CdPd2 (space group P-1) by DFT-HSE06 -> computed bandgap energy 0.00 eV
CrSCl (chromium thiochloride) (space group P3m1), atomically thin sheet, 2 layers by HISS -> computed bandgap energy 2.85 eV
ZrS (zirconium monosulfide), film with its surfaces parallel to the (100) planes, about 9 Å thick, with Se for the outermost S by HISS -> computed bandgap energy 0.00 eV
Cu2NiCo4(11-20) surface (space group R-3m), 6.2 Å film by mTASK -> computed bandgap energy 0.00 eV